- cubic Ba1 Rb1 Sb1 (F-43m): r2SCAN+rVV10 magnetic moment 0.00 μB per atom
- cubic Cu4 S4 Si1 (P-43m): r2SCAN+rVV10 volume per atom 16.0 Å³ per atom
- rhombohedral Gd2 Hf1 Os6 (R-3m): r²SCAN volume per atom 17.6 Å³ per atom
- graţianite (Bi<sub>2</sub>MnS<sub>4</sub>): r²SCAN enthalpy of formation -0.62 eV per atom